First-principles data

shorted MIM capacitor with a wurtzite GaN(0001) dielectric and Pt(111) electrodes, 8 cation layers thick, fcc Pt strained to match the film, abrupt interfaces, single domain by LDA on r2SCAN+rVV10 geometries (remark: the same calculation in r2SCAN+rVV10 missed its lab check; includes any change in the interface's bonding) -> change in the electron barrier on polarization switching (pointing away from the electrode minus toward it) -0.06 eV
shorted MIM capacitor with a wurtzite Al0.67Sc0.33N(0001) dielectric and Pt(111) electrodes, 8 cation planes thick, ordered alloy with zigzag chains of the rarer cation, fcc Pt strained to fit the film, abrupt single-domain model, with 2/3 N added for each outermost cation at its top interface, at the top electrode by TASK on r2SCAN+rVV10 geometries (remark: the same calculation in r2SCAN+rVV10 missed its lab check; an electrode reconstructed; includes any change in the interface's bonding) -> change in the electron barrier on polarization switching (pointing away from the electrode minus toward it) 0.11 eV
(001)-oriented polar orthorhombic Hf0.5Zr0.5O2 (space group Pca2_1) between short-circuited titanium-terminated TiN(111) electrodes, 8 cation planes thick, ordered alloy, rock-salt TiN strained to fit the film, abrupt single-domain model, polarization counted from cubic fluorite, with 1/2 N added for each outermost cation at its top interface, at the top electrode by PBEsol on r2SCAN+rVV10 geometries (remark: the same calculation in r2SCAN+rVV10 missed its lab check; a band edge is near the Fermi level in r2SCAN+rVV10, so carriers may spill into the film; includes any change in the interface's bonding) -> change in the electron barrier on polarization switching (pointing away from the electrode minus toward it) 0.68 eV
(001)-oriented polar orthorhombic HfO2 (space group Pca2_1) between short-circuited nitrogen-terminated ZrN(111) electrodes, film thickness 8 cation planes, misfit strain taken up by rock-salt ZrN, sharp interfaces, no domain walls, P measured from cubic fluorite by LDA on r2SCAN+rVV10 geometries (remark: the same calculation in r2SCAN+rVV10 missed its lab check; the electrode is strained by up to 6.9%; an electrode reconstructed; includes any change in the interface's bonding) -> change in the electron barrier on polarization switching (pointing away from the electrode minus toward it) -1.10 eV
zero-bias (short-circuit) wurtzite AlN(0001) capacitor with two MoO2-terminated SrMoO3(001) contacts, 8 cation planes thick, cubic perovskite SrMoO3 strained to fit the film, single domain by PBEsol with a finer k-mesh on r2SCAN+rVV10 geometries (remark: the same calculation in r2SCAN+rVV10 missed its lab check; an electrode reconstructed; an interface reacted; sensitive to spin; includes any change in the interface's bonding) -> change in the electron barrier on polarization switching (pointing away from the electrode minus toward it) 1.19 eV
a shorted capacitor of polar (Pca21) ZrO2 (111) between N-ended VN(111) electrodes, 6 cation planes thick, rock-salt VN strained to fit the film, abrupt single-domain model, polarization counted from cubic fluorite by r2SCAN+rVV10 (remark: this method missed its lab check; the electrode is strained by up to 6.5%; an electrode reconstructed; includes any change in the interface's bonding) -> change in the electron barrier on polarization switching (pointing away from the electrode minus toward it) -0.36 eV, change in the electron barrier on polarization switching (pointing away from the electrode minus toward it, scaled to a thick film) -0.32 eV, effective screening length -0.044 Å
a shorted capacitor of wurtzite Al0.67Sc0.33N (0001) between Ti-ended TiN(111) electrodes, 8 cation planes thick, ordered alloy with zigzag chains of the rarer cation, at +2% biaxial strain, rock-salt TiN strained to fit the film, abrupt single-domain model by PBEsol on r2SCAN+rVV10 geometries (remark: the same calculation in r2SCAN+rVV10 missed its lab check; a band edge may be pinned at the Fermi level; includes any change in the interface's bonding) -> change in the electron barrier on polarization switching (pointing away from the electrode minus toward it) -0.94 eV
short-circuited thin-film capacitor of (001)-oriented P4mm KNbO3 contacted by the LaO planes of two LaNiO3(001) electrodes, ferroelectric thickness 17 cation layers, NbO2 terminal planes, cubic perovskite LaNiO3 contacts strained to match the film, ideally abrupt interfaces, one domain by LDA on r2SCAN+rVV10 geometries (remark: the same calculation in r2SCAN+rVV10 missed its lab check; sensitive to the k-mesh; carriers spilled into the film in r2SCAN+rVV10, so barriers and fields reflect a pinned band edge, not the interface; rough, as the potential in the film isn't linear; includes any change in the interface's bonding) -> change in the electron barrier on polarization switching (pointing away from the electrode minus toward it) 0.05 eV